Computed values

| compound | space group | system | method | remark | surface energy [J/m²] | measured |
|---|---|---|---|---|---|---|
| KLaTc2O6 | No. 31 | (011) slab | DFT-r2SCAN | - | 1.24 | - |
| ThCo | No. 141 | (001) slab, no spin | DFT-r2SCAN | - | 0.96 | - |
| MoReOs8 | No. 38 | (001) slab | DFT-r2SCAN | - | 3.42 | - |
| La2Mn2ThP2O4 | No. 139 | (107) slab | DFT-r2SCAN | perhaps lowered by a distortion | 1.67 | - |
| Al2Ge2O7 | No. 15 | (111) slab | DFT-r2SCAN | - | 1.45 | - |
| C15b MgCu4Sn | - | (211) slab | DFT-r2SCAN | - | 1.42 | - |
| Ba4Mn2TiSnO11 | No. 131 | (100) slab | DFT-r2SCAN | - | 1.02 | - |
| VMo | Fd-3m | (210) surface | DFT-r2SCAN | - | 3.19 | - |
| YNb2Al4 | I4/mmm | (110) surface | DFT-r2SCAN | - | 1.82 | - |
| Li2Tc2N3H | P63/mmc | (0001) surface, another cut | DFT-r2SCAN | - | 1.94 | - |
| cubic KTaO3 | - | (100) slab | DFT-PBEsol | - | 0.86 | - |
| YCoAl4 | Cmcm | (150) surface, no spin | DFT-r2SCAN | - | 1.60 | - |
| La5Rh3Se2 | No. 166 | (01-15) slab | DFT-r2SCAN | - | 0.81 | - |
| Mg19SiN10S2 | No. 194 | (10-10) slab | DFT-r2SCAN | - | 1.19 | - |
| LaYCo4B4 | No. 123 | (001) slab, no spin | DFT-r2SCAN | - | 1.61 | - |
| TiO2-II | Pbcn | (010) surface | DFT-r2SCAN | - | 1.11 | TiO2 (rutile, P42/mnm): mean surface energy 2.2 J/m² (surface enthalpy) |